crystal, space group, theory, result
monoclinic Cu₂Sr, C2/m, DFT (r2SCAN), ρ × λ (worst axis) 26.9 ×10⁻¹⁶ Ω m²
Y2SnSi, Amm2, DFT (r2SCAN), imaginary part of the interband dielectric function at 0.5 eV 8.9; imaginary part of the interband dielectric function at 0.75 eV 23; imaginary part of the interband dielectric function at 1 eV 23; imaginary part of the interband dielectric function at 1.25 eV 14; imaginary part of the interband dielectric function at 1.5 eV 13; imaginary part of the interband dielectric function at 2 eV 12
Ba2BiCoO6, I4/mmm, r2SCAN+U, highest spin moment in any atom-centred sphere 2.86 μB
orthorhombic RuBiY₂O₈, Cmmm, DFT (r2SCAN), V/N 14 A^3/atom